Relaxed structures from a DFT study of interstitial F at the Ga core of the 30° Shockley partial in GaAs (F-43m)

They can include metastable forms and reference structures, such as a clean host or a free molecule. Learned potentials proposed many of the starting structures, and made any amorphous part.

The defect in the dipole's cell (As288FGa288, charge -1), relaxed in r2SCAN:
577
Lattice="21.4436 -19.6645 0.9696 20.3312 19.6645 -0.8532 0 0 16.0337" pbc="T T T"
As 12.495 9.408 -0.357
Ga 28.721 10.224 -0.287
As 17.197 6.132 -0.183
As 24.149 6.123 -0.153
Ga 19.518 6.941 -0.151
Ga 26.455 6.936 -0.204
As 19.489 9.395 -0.163
As 26.425 9.389 -0.21
Ga 14.829 10.216 -0.231
Ga 21.805 10.209 -0.157
As 14.856 12.676 -0.203
Ga 24.114 13.479 -0.15
Ga 17.265 3.68 -0.118
Ga 24.227 3.668 -0.082
As 21.805 12.664 -0.122
Ga 17.186 13.489 -0.131
As 24.137 15.933 -0.075
Ga 22.02 0.407 0.043
As 17.252 15.944 -0.045
Ga 19.581 16.779 -0.019
As 12.97 -0.457 0.141
Ga 15.217 0.412 0.052
Ga 19.881 -2.877 0.199
Ga 12.988 -2.918 0.286
As 29.295 -6.941 0.401
As 31.649 -3.583 0.391
Ga 26.727 -2.798 0.393
Ga 10.729 -6.306 0.469
Ga 31.619 -6.063 0.499
As 10.757 -3.896 0.475
As 8.391 -7.006 0.595
Ga 6.099 -2.9 0.72
Ga 33.997 -2.811 0.861
As 6.14 -0.426 0.859
Ga 3.902 0.445 0.966
As 41.225 -0.422 1.099
Ga 38.934 0.411 1.16
As 4.22 2.886 1.204
As 34.158 -0.367 1.28
Ga 6.582 3.689 1.267
As 6.637 6.144 1.369
Ga 34.484 3.745 1.506
As 34.525 6.188 1.535
Ga 8.983 6.932 1.558
Ga 11.327 10.256 1.62
As 11.429 2.809 1.683
As 32.188 2.992 1.675
As 13.691 6.13 1.722
Ga 29.905 6.996 1.671
As 29.89 9.437 1.694
As 9.583 -0.622 1.763
Ga 13.746 3.674 1.798
Ga 27.66 3.674 1.849
As 27.621 6.134 1.79
Ga 16.02 6.945 1.806
As 16.001 9.402 1.786
As 22.96 9.391 1.843
Ga 18.326 10.214 1.839
Ga 25.27 10.202 1.804
As 25.262 12.654 1.835
As 25.38 2.824 1.909
As 18.435 2.855 1.909
Ga 20.75 3.668 1.918
As 20.681 6.123 1.861
Ga 22.994 6.937 1.853
As 18.339 12.67 1.876
Ga 20.659 13.489 1.894
As 23.195 -0.395 2.039
As 30.03 -0.416 1.958
Ga 25.542 0.316 2.02
As 20.709 15.945 1.977
Ga 23.024 16.776 1.958
F 25.66 -2.103 2.065
As 16.28 -0.416 2.112
Ga 11.767 0.396 2.074
Ga 18.583 0.405 2.066
As 18.729 -16.789 2.208
Ga 21.04 -15.956 2.175
As 21.105 -3.661 2.187
Ga 16.412 -2.871 2.214
Ga 23.51 -2.843 2.152
As 21.105 -13.502 2.25
Ga 16.495 -12.669 2.311
Ga 23.426 -12.681 2.261
As 16.501 -10.219 2.334
As 23.45 -10.228 2.287
Ga 18.81 -9.401 2.289
Ga 25.775 -9.401 2.331
As 18.793 -6.95 2.272
As 25.768 -6.948 2.301
Ga 21.101 -6.107 2.254
As 14.117 -3.704 2.305
As 28.105 -3.714 2.309
Ga 30.39 -2.835 2.329
Ga 14.156 -6.158 2.351
Ga 28.112 -6.147 2.392
Ga 9.556 -3.01 2.407
Ga 32.157 0.647 2.377
As 30.449 -10.258 2.487
Ga 11.875 -9.441 2.466
As 11.861 -6.997 2.495
As 32.793 -6.934 2.539
Ga 7.233 -6.2 2.615
As 7.25 -3.756 2.669
Ga 7.495 0.415 2.745
Ga 35.133 -6.149 2.76
As 35.191 -3.691 2.846
Ga 37.544 -2.89 2.938
As 2.833 -0.423 2.975
Ga 0.548 0.422 3.036
As 37.79 -0.436 3.145
Ga 35.506 0.365 3.241
As 7.797 2.828 3.259
As 35.615 2.855 3.46
Ga 10.171 3.588 3.609
As 10.165 6.072 3.595
Ga 33.379 6.991 3.56
Ga 31.082 3.852 3.687
As 31.051 6.267 3.678
Ga 12.494 6.932 3.701
As 12.495 9.406 3.652
Ga 28.735 10.224 3.718
As 14.929 2.853 3.845
As 28.845 2.872 3.838
As 17.191 6.125 3.826
Ga 26.463 6.947 3.798
As 19.49 9.395 3.845
As 26.431 9.4 3.797
Ga 14.827 10.221 3.778
As 14.847 12.683 3.809
As 21.919 2.859 3.935
Ga 17.258 3.669 3.893
Ga 24.228 3.668 3.891
As 24.157 6.126 3.854
Ga 19.514 6.938 3.857
Ga 21.807 10.211 3.851
As 21.816 12.669 3.885
Ga 17.178 13.489 3.883
Ga 24.129 13.488 3.857
As 24.18 15.948 3.93
Ga 22.056 0.405 4.034
Ga 28.933 0.392 4.002
As 17.234 15.945 3.975
Ga 19.56 16.777 3.995
As 19.764 -0.423 4.064
As 26.657 -0.374 4.119
Ga 15.06 0.408 4.084
As 22.183 -16.782 4.173
Ga 17.575 -15.964 4.23
Ga 24.512 -15.95 4.184
As 17.582 -3.688 4.214
Ga 19.894 -2.88 4.157
Ga 26.826 -2.835 4.21
As 12.733 -0.436 4.197
As 17.638 -13.505 4.298
As 24.584 -13.497 4.268
Ga 19.947 -12.683 4.263
Ga 26.916 -12.682 4.331
As 19.963 -10.228 4.29
As 26.951 -10.224 4.349
Ga 15.349 -9.41 4.35
Ga 22.279 -9.408 4.286
As 15.328 -6.962 4.339
As 22.262 -6.959 4.264
Ga 24.587 -6.155 4.306
Ga 17.632 -6.139 4.275
As 24.523 -3.721 4.251
Ga 12.941 -2.885 4.298
As 13.05 -10.238 4.437
As 29.304 -6.948 4.426
As 31.67 -3.585 4.414
Ga 29.288 -9.412 4.47
Ga 10.67 -6.142 4.486
Ga 31.63 -6.068 4.507
As 10.636 -3.662 4.499
As 8.383 -6.992 4.604
Ga 6.168 -2.901 4.721
As 6.416 -0.437 4.816
Ga 34.041 -2.849 4.862
Ga 4.09 0.418 4.938
Ga 32.262 0.648 4.862
As 41.152 -0.423 5.129
Ga 38.864 0.415 5.202
As 4.249 2.874 5.202
As 34.387 -0.434 5.274
Ga 6.597 3.678 5.26
As 6.648 6.138 5.365
Ga 34.508 3.752 5.485
As 34.534 6.193 5.543
As 32.227 2.976 5.635
Ga 8.989 6.928 5.562
Ga 11.33 10.256 5.629
As 11.386 2.786 5.714
As 13.678 6.113 5.735
Ga 29.9 7.004 5.709
As 29.888 9.443 5.714
Ga 13.725 3.65 5.815
Ga 27.668 3.681 5.826
As 27.615 6.139 5.798
Ga 16.011 6.936 5.814
As 15.998 9.395 5.792
Ga 18.325 10.208 5.846
Ga 25.268 10.197 5.813
As 25.256 12.648 5.849
As 18.44 2.856 5.915
As 25.367 2.871 5.923
Ga 20.753 3.672 5.925
As 20.681 6.126 5.869
Ga 22.994 6.936 5.856
As 22.959 9.389 5.851
As 18.342 12.665 5.88
Ga 20.661 13.488 5.897
As 30.264 -0.356 5.963
Ga 18.595 0.404 6.038
As 20.717 15.945 5.975
Ga 23.032 16.782 5.951
As 16.301 -0.422 6.059
As 23.199 -0.426 6.067
Ga 25.488 0.421 6.078
As 18.715 -16.786 6.221
Ga 21.03 -15.954 6.187
As 21.032 -3.685 6.201
Ga 16.413 -2.874 6.204
Ga 23.348 -2.884 6.207
As 21.101 -13.499 6.26
Ga 16.502 -12.665 6.318
Ga 23.421 -12.673 6.27
As 16.503 -10.216 6.347
As 23.451 -10.219 6.295
Ga 18.812 -9.402 6.3
Ga 25.782 -9.409 6.346
As 18.788 -6.951 6.285
As 25.786 -6.957 6.318
Ga 14.161 -6.162 6.344
Ga 21.103 -6.136 6.264
As 14.119 -3.709 6.282
As 28.072 -3.655 6.283
Ga 30.392 -2.795 6.329
Ga 11.626 0.384 6.27
Ga 11.875 -9.444 6.44
As 11.864 -7.003 6.436
Ga 28.111 -6.108 6.395
As 30.454 -10.265 6.498
As 32.792 -6.935 6.553
Ga 7.226 -6.213 6.633
Ga 9.521 -3.009 6.623
As 7.223 -3.773 6.715
Ga 35.13 -6.148 6.781
As 35.179 -3.689 6.885
As 2.871 -0.416 6.914
Ga 7.351 0.435 6.946
Ga 37.526 -2.878 6.961
Ga 0.581 0.423 6.991
As 37.708 -0.418 7.203
As 9.516 -0.615 7.254
Ga 35.411 0.442 7.334
As 7.759 2.853 7.287
As 35.599 2.901 7.481
Ga 10.15 3.603 7.632
As 10.157 6.081 7.609
Ga 33.369 6.993 7.566
Ga 31.082 3.725 7.673
As 31.067 6.18 7.676
Ga 12.491 6.934 7.71
As 12.496 9.406 7.66
Ga 28.721 10.223 7.73
As 28.811 2.882 7.838
As 17.196 6.132 7.834
Ga 26.455 6.936 7.811
As 26.424 9.389 7.807
Ga 14.831 10.215 7.786
As 14.857 12.675 7.815
Ga 29.002 0.435 7.917
As 21.912 2.849 7.943
As 14.949 2.852 7.851
Ga 17.264 3.681 7.897
Ga 24.215 3.677 7.922
As 24.147 6.129 7.867
Ga 19.517 6.942 7.866
As 19.488 9.396 7.854
Ga 21.804 10.21 7.858
As 21.804 12.665 7.895
Ga 17.187 13.489 7.886
Ga 24.114 13.479 7.866
As 24.137 15.933 7.941
As 26.703 -0.414 8.048
As 17.252 15.944 7.973
Ga 19.582 16.779 7.999
As 19.725 -0.416 8.079
Ga 15.215 0.413 8.068
Ga 22.032 0.393 8.052
As 22.192 -16.782 8.172
Ga 17.577 -15.958 8.247
Ga 24.521 -15.953 8.182
As 17.557 -3.685 8.226
As 24.547 -3.685 8.223
Ga 19.864 -2.869 8.19
As 12.968 -0.457 8.157
As 17.638 -13.5 8.309
As 24.588 -13.499 8.267
Ga 19.948 -12.679 8.274
Ga 26.924 -12.697 8.334
As 19.969 -10.224 8.299
Ga 22.287 -9.405 8.297
As 22.274 -6.952 8.276
Ga 17.619 -6.139 8.286
Ga 24.597 -6.139 8.298
Ga 12.985 -2.918 8.3
Ga 26.875 -2.868 8.258
As 13.027 -10.221 8.446
As 26.955 -10.236 8.359
Ga 15.336 -9.411 8.359
As 15.311 -6.959 8.35
As 29.297 -6.939 8.427
As 31.645 -3.589 8.42
Ga 29.287 -9.41 8.472
Ga 10.728 -6.306 8.485
Ga 31.624 -6.068 8.519
As 10.755 -3.897 8.491
As 8.39 -7.007 8.612
Ga 6.099 -2.9 8.736
Ga 33.997 -2.811 8.883
As 6.14 -0.426 8.876
Ga 3.902 0.444 8.983
As 41.226 -0.423 9.116
Ga 38.935 0.412 9.177
As 4.22 2.885 9.22
As 34.164 -0.367 9.296
Ga 6.583 3.685 9.283
As 6.64 6.139 9.385
Ga 34.486 3.745 9.522
As 34.525 6.189 9.552
Ga 8.984 6.931 9.576
Ga 11.33 10.254 9.638
As 11.429 2.808 9.7
As 32.188 2.993 9.69
As 13.691 6.13 9.74
Ga 29.905 6.993 9.688
As 29.889 9.434 9.71
As 9.583 -0.622 9.78
Ga 13.745 3.674 9.815
As 27.619 6.133 9.806
Ga 16.019 6.945 9.823
As 16.002 9.401 9.804
Ga 25.27 10.203 9.821
As 18.432 2.856 9.926
As 25.378 2.853 9.927
Ga 20.747 3.667 9.935
Ga 27.676 3.673 9.866
As 20.679 6.123 9.878
Ga 22.989 6.943 9.869
As 22.958 9.395 9.859
Ga 18.326 10.215 9.856
As 18.34 12.671 9.893
As 25.262 12.655 9.852
Ga 20.659 13.489 9.911
As 30.044 -0.412 9.977
Ga 25.523 0.396 10.032
As 20.71 15.945 9.994
Ga 23.025 16.776 9.975
As 16.277 -0.415 10.128
As 23.219 -0.421 10.061
Ga 11.766 0.395 10.091
Ga 18.579 0.407 10.083
As 18.73 -16.788 10.225
Ga 21.04 -15.956 10.192
As 21.043 -3.683 10.202
Ga 16.401 -2.869 10.227
Ga 23.362 -2.874 10.197
As 21.106 -13.501 10.267
Ga 16.496 -12.669 10.328
Ga 23.426 -12.682 10.277
As 23.45 -10.227 10.305
Ga 18.811 -9.404 10.306
Ga 25.777 -9.413 10.348
As 18.789 -6.952 10.288
As 25.771 -6.959 10.321
Ga 21.103 -6.136 10.271
As 14.11 -3.705 10.32
As 28.05 -3.677 10.321
Ga 30.371 -2.827 10.346
As 16.501 -10.219 10.35
Ga 14.154 -6.159 10.367
Ga 28.098 -6.131 10.404
Ga 9.556 -3.01 10.424
Ga 32.17 0.653 10.395
As 30.451 -10.259 10.506
Ga 11.873 -9.443 10.483
As 11.859 -6.999 10.511
As 32.795 -6.936 10.559
Ga 7.233 -6.2 10.631
As 7.25 -3.756 10.686
Ga 35.135 -6.15 10.778
Ga 7.495 0.415 10.763
As 35.19 -3.693 10.866
Ga 37.544 -2.89 10.956
As 2.833 -0.424 10.992
Ga 0.549 0.422 11.053
As 37.791 -0.436 11.163
Ga 35.507 0.364 11.26
As 7.797 2.827 11.277
As 35.615 2.855 11.477
Ga 10.172 3.586 11.626
As 10.165 6.07 11.613
Ga 33.375 6.987 11.577
Ga 31.079 3.842 11.706
As 31.047 6.259 11.696
Ga 12.494 6.931 11.718
As 12.496 9.405 11.67
Ga 28.735 10.223 11.735
As 17.191 6.125 11.844
Ga 26.463 6.947 11.816
As 26.43 9.4 11.814
Ga 14.828 10.22 11.796
As 14.848 12.683 11.826
As 14.928 2.853 11.862
As 21.916 2.851 11.948
As 28.837 2.858 11.858
Ga 17.256 3.67 11.912
Ga 24.217 3.678 11.921
As 24.155 6.132 11.868
Ga 19.513 6.94 11.874
As 19.489 9.395 11.861
Ga 21.806 10.213 11.869
As 21.816 12.67 11.902
Ga 17.179 13.489 11.9
Ga 24.129 13.488 11.874
As 24.181 15.948 11.947
Ga 28.91 0.374 12.002
As 17.235 15.945 11.992
Ga 19.562 16.776 12.012
As 19.766 -0.418 12.077
As 26.625 -0.429 12.073
Ga 15.058 0.409 12.102
Ga 22.067 0.397 12.063
As 22.183 -16.782 12.189
Ga 17.575 -15.964 12.247
Ga 24.512 -15.951 12.201
As 17.565 -3.691 12.226
As 24.536 -3.693 12.213
Ga 19.864 -2.872 12.191
As 12.732 -0.436 12.214
As 17.638 -13.505 12.314
As 24.584 -13.498 12.284
Ga 19.948 -12.682 12.28
Ga 26.919 -12.689 12.346
As 19.964 -10.226 12.307
Ga 22.282 -9.409 12.306
As 22.265 -6.956 12.285
Ga 17.629 -6.143 12.294
Ga 24.589 -6.145 12.309
Ga 12.94 -2.885 12.316
Ga 26.865 -2.877 12.313
As 26.955 -10.233 12.362
Ga 15.346 -9.413 12.366
As 15.324 -6.965 12.355
As 29.295 -6.929 12.438
As 31.653 -3.585 12.428
As 13.047 -10.242 12.454
Ga 29.286 -9.401 12.481
Ga 10.67 -6.142 12.503
Ga 31.626 -6.066 12.522
As 10.636 -3.662 12.516
As 8.382 -6.992 12.62
Ga 6.169 -2.901 12.739
As 6.416 -0.437 12.834
Ga 34.032 -2.848 12.876
Ga 32.256 0.645 12.877
Ga 4.09 0.418 12.955
As 41.153 -0.423 13.146
Ga 38.863 0.415 13.22
As 4.249 2.874 13.219
As 34.382 -0.434 13.291
Ga 6.597 3.678 13.278
As 6.648 6.138 13.383
Ga 34.506 3.75 13.501
As 34.532 6.192 13.56
Ga 8.988 6.93 13.576
Ga 11.328 10.258 13.645
As 11.386 2.785 13.731
As 32.226 2.973 13.655
Ga 29.9 7.004 13.726
As 29.888 9.442 13.73
Ga 13.726 3.65 13.833
Ga 27.668 3.68 13.846
As 13.678 6.113 13.753
As 27.615 6.139 13.815
Ga 16.011 6.936 13.832
As 15.998 9.395 13.809
Ga 25.268 10.197 13.83
As 18.44 2.855 13.932
As 25.366 2.872 13.93
Ga 20.752 3.673 13.941
As 20.681 6.126 13.883
Ga 22.994 6.936 13.876
As 22.959 9.389 13.867
Ga 18.325 10.208 13.863
As 25.256 12.648 13.866
As 18.343 12.665 13.897
Ga 20.662 13.488 13.914
As 30.253 -0.357 13.961
Ga 25.484 0.423 14.048
As 20.717 15.945 13.992
Ga 23.032 16.782 13.968
As 16.301 -0.422 14.074
As 23.195 -0.428 14.092
Ga 18.595 0.403 14.057
As 18.714 -16.787 14.238
Ga 21.029 -15.955 14.204
As 21.008 -3.689 14.207
Ga 16.413 -2.874 14.227
Ga 23.317 -2.891 14.169
As 21.1 -13.501 14.277
Ga 16.501 -12.667 14.334
Ga 23.42 -12.675 14.286
As 23.45 -10.223 14.314
Ga 18.808 -9.405 14.317
As 18.783 -6.954 14.302
As 25.788 -6.968 14.316
Ga 21.096 -6.141 14.283
As 14.119 -3.709 14.3
Ga 30.361 -2.799 14.337
Ga 11.627 0.384 14.288
As 16.5 -10.218 14.363
Ga 25.783 -9.416 14.351
Ga 14.161 -6.162 14.362
Ga 28.104 -6.083 14.409
As 28.032 -3.629 14.389
As 30.453 -10.261 14.508
Ga 11.875 -9.445 14.457
As 11.864 -7.003 14.452
As 32.79 -6.932 14.568
Ga 9.522 -3.008 14.641
Ga 7.227 -6.213 14.65
As 7.224 -3.773 14.732
Ga 35.128 -6.147 14.796
As 35.178 -3.689 14.897
As 2.872 -0.415 14.931
Ga 37.526 -2.878 14.975
Ga 0.581 0.422 15.008
Ga 7.351 0.436 14.964
As 37.705 -0.418 15.22
As 9.516 -0.615 15.271
As 7.759 2.854 15.305
Ga 35.407 0.44 15.353
As 35.597 2.899 15.497
Ga 10.15 3.605 15.648
As 10.156 6.083 15.624
Ga 33.371 6.997 15.584
Ga 31.085 3.735 15.693
As 31.071 6.187 15.694
Ga 12.49 6.935 15.727
Ga 29.01 0.452 15.915
As 14.95 2.852 15.869
As 28.818 2.897 15.859
As 26.719 -0.36 15.998
As 21.914 2.859 15.955
As 24.476 -3.769 16.134
As 19.721 -0.422 16.093
As 22.192 -16.783 16.188
Ga 24.52 -15.953 16.199
As 17.565 -3.683 16.244
Ga 17.574 -15.962 16.264
As 17.633 -13.505 16.326
As 24.587 -13.499 16.284
Ga 19.943 -12.687 16.291
As 19.959 -10.235 16.316
Ga 22.273 -9.42 16.315
As 22.251 -6.975 16.296
Ga 24.574 -6.187 16.287
Ga 17.62 -6.136 16.307
Ga 26.922 -12.692 16.351
As 26.952 -10.231 16.374
Ga 15.337 -9.409 16.377
As 15.312 -6.958 16.368
As 13.028 -10.218 16.463
Ga 29.285 -9.408 16.483
